Calculated properties

C1 Si3 (space group R3m, no. 160), (11-20) surface plane, slab thickness = 8.5 Å by r2SCAN -> electronic DOS in a window of about ±0.2 eV centered on the Fermi energy 0.213 states/eV per atom
Ta2O5 (space group Cmmm), P substituting for O (site 1 of 3), 1 in 20 by PBE (remark: doubtful: it includes the strain energy of another functional's geometry) -> substitutional energy 7.49 eV
rock-salt InN, (001) surface plane, slab thickness = 9.3 Å by optB88-vdW (remark: doubtful) -> WF 4.42 eV
C1 Si1 (space group Imm2, no. 44), neutral vacant C site (VC) (site 2 of 3), 30-atom cell, Si-rich growth conditions by PBE+D3(BJ) (remark: doubtful: it includes the strain energy of another functional's geometry) -> formation energy E_f 2.56 eV